Simulation summary

When Sr3ZnON2 in P4/mmm is calculated with r²SCAN, the V/N is 18.4 Å3/atom.

When Ca6AlCr3Si6O24 in C2/c is calculated with r²SCAN+U, the V/N is 10.7 Å3/atom.